DFT results

| formula | symmetry | system | functional | result |
|---|---|---|---|---|
| MgIr2Sn2 | P-3m1 | +0.75% biaxial strain in the (11-20) plane | OFR2 | V/N 18.7 Å^3/atom |
| BeMg3Se4 | R3m | - | CAM-B3LYP+SOC | calculated bandgap 6.24 eV |